Simulation summary

r²SCAN gives LaOSe (Cmce) a one-dimensional rms displacement of La atoms at 0 K of 0.034 Å, a one-dimensional rms displacement of O atoms at 0 K of 0.059 Å and a one-dimensional rms displacement of Se atoms at 0 K of 0.046 Å.

r²SCAN + spin-orbit coupling predicts that holes in ThP₂O₇ (thorium diphosphate) (Pa-3) (remark: The holes are so heavy that they may hop rather than move in bands, which the calculation assumes) has a thermoelectric power (TEP) at 900 K with doping of 1e+18 per cubic centimetre of 861 uV/K, a thermoelectric power (TEP) at 900 K with doping of 1e+19 per cubic centimetre of 662 uV/K, a thermoelectric power (TEP) at 900 K with doping of 1e+20 per cubic centimetre of 464 uV/K and a thermoelectric power (TEP) at 900 K with doping of 1e+21 per cubic centimetre of 265 uV/K.